Simulation summary

Formula & Space group & System & Functional & Result \\
\hline
α-FeSO$_{4}$ & Cmcm, no. 63 & neutral vacancy on the Fe sublattice (VFe), 36-atom supercell & N12 & M$_{tot}$ per cell 22 μ_B; maximum site-projected spin moment 3.792 μ_B \\
YLu$_{5}$Ru$_{4}$Ni$_{2}$ & I4/mmm, no. 139 & - & HSE & heat of formation -0.55 eV per atom \\
Zr2NbRh & P4/mmm & - & GGA-PBEsol & atomic volume 18.3 Å3/atom \\
La$_{3}$NiAl$_{5}$ & P31m, no. 157 & Ge at the Al position (GeAl) (9-fold site), 1 in every 15 substituted & SevenNet-l3i5 (machine-learned potential) & energy of substitution -0.93 eV \\